Calculated properties

low-density amorphous InGaZnO<sub>4</sub> (5.53 g/cm³) with an O vacancy, 168-atom sample no. 7, Fermi level at the conduction band minimum, against ½O2; HISS (remark: a learned potential made the glass; not checked against measurements; the highest saddle's energy is only estimated); ΔE<sub>f</sub>(min) + ΔE<sub>m</sub>(long-range) for charge state +2: 5.15 eV
hydrogen interstitial (H_i) in amorphous Ga-Zn oxide with Ga:Zn = 1:2, mean over samples, Fermi level at the conduction band minimum, against ½H2; HISS (remark: a learned potential made the glass; the activation energy is too high, to judge by measurements); ΔE<sub>f</sub>(min) + ΔE<sub>m</sub>(long-range) for charge state +1: 1.11 eV
V_O in amorphous In-Ga-Zn-O (In:Ga:Zn = 2:1:2 at. ratio), 161-atom sample no. 4, Fermi level at the conduction band minimum, against ½O2; HSE06 (relaxed in HSE06) (remark: a learned potential made the glass; not checked against measurements; corrected for the glass's own relaxation); ΔE<sub>f</sub>(min) + ΔE<sub>m</sub>(long-range) for charge state +2: 3.23 eV
hydrogen interstitial (H_i) in amorphous In-Ga oxide with In:Ga = 3:1, 180-atom sample no. 7, Fermi level at the conduction band minimum, against ½H2; DD-PBE0 (remark: a learned potential made the glass; the activation energy is too high, to judge by measurements); ΔE<sub>f</sub>(min) + ΔE<sub>m</sub>(long-range) for charge state +1: 0.31 eV
interstitial H in amorphous In-Ga-Zn oxide (In:Ga:Zn = 4:2:3), 168-atom sample no. 5, Fermi level at the conduction band minimum, against ½H2; DFT-HSE06 (remark: a learned potential made the glass; the activation energy is too high, to judge by measurements; the highest saddle's energy is only estimated); ΔE<sub>f</sub>(min) + ΔE<sub>m</sub>(long-range) for charge state +1: 0.22 eV
O vacancy in amorphous In–Ga–O with a cation ratio In:Ga of 2:1, 180-atom sample no. 5, Fermi level at the conduction band minimum, against ½O2; DFT-r2SCAN (remark: a learned potential made the glass; not checked against measurements; corrected for the glass's own relaxation); ΔE<sub>f</sub>(min) + ΔE<sub>m</sub>(long-range) for charge state +2: 2.12 eV
V_O in amorphous In-Ga-Zn-O (In:Ga:Zn = 2:1:1 at. ratio), mean over samples, Fermi level at the conduction band minimum, against ½O2; DFT-HSE06 (remark: a learned potential made the glass; not checked against measurements); ΔE<sub>f</sub>(min) + ΔE<sub>m</sub>(long-range) for charge state +2: 3.10 eV
an O vacancy in amorphous In-Ga-Zn oxide (In:Ga:Zn = 3:2:1), 174-atom sample no. 7, Fermi level at the conduction band minimum, against ½O2; HISS (remark: a learned potential made the glass; not checked against measurements); ΔE<sub>f</sub>(min) + ΔE<sub>m</sub>(long-range) for charge state +2: 4.34 eV
O vacancy in amorphous In–Ga–O with a cation ratio In:Ga of 1:2, 180-atom sample no. 6, Fermi level at the conduction band minimum, against ½O2; DFT-HSE06 (remark: a learned potential made the glass; not checked against measurements; corrected for the glass's own relaxation); ΔE<sub>f</sub>(min) + ΔE<sub>m</sub>(long-range) for charge state +2: 4.15 eV
hydrogen interstitial (H_i) in amorphous In-Ga oxide with In:Ga = 1:5, 180-atom sample no. 2, Fermi level at the conduction band minimum, against ½H2; HISS (remark: a learned potential made the glass; the activation energy is too high, to judge by measurements); ΔE<sub>f</sub>(min) + ΔE<sub>m</sub>(long-range) for charge state +1: 1.32 eV
hydrogen interstitial (H_i) in amorphous In-Zn oxide with In:Zn = 1:3, 153-atom sample no. 3, Fermi level at the conduction band minimum, against ½H2; DFT-r2SCAN (remark: a learned potential made the glass; the activation energy is too high, to judge by measurements); ΔE<sub>f</sub>(min) + ΔE<sub>m</sub>(long-range) for charge state +1: -0.33 eV
H interstitial in amorphous In-Ga-Zn-O (In:Ga:Zn = 2:2:1), 168-atom sample no. 8, Fermi level at the conduction band minimum, against ½H2; DFT-r2SCAN (remark: a learned potential made the glass; the activation energy is too high, to judge by measurements); ΔE<sub>f</sub>(min) + ΔE<sub>m</sub>(long-range) for charge state +1: 0.18 eV